Simulation summary

At the r2SCAN+SOC level, Ga2SbP [P-4m2] (remark: The undoped crystal's own electrons and holes change the coefficient by 10 μV/K or more up to 10¹⁸ per cm³ at 600 K and up to 10¹⁹ at 900 K, and the second set's often at heavier doping and lower temperature too. Those values, of which some even have their sign reversed, hang on the gap, and on giving electrons and holes the same relaxation time. r2SCAN usually makes a gap too narrow. HSE06 gives these bands a gap of 0.68 eV) shows an equilibrium electron-hole pair density of the undoped crystal at room temperature of 1.3e+15 per cm³, an equilibrium electron-hole pair density of the undoped crystal at 600 K of 2.3e+17 per cm³ and an equilibrium electron-hole pair density of the undoped crystal at 900 K of 2.1e+18 per cm³.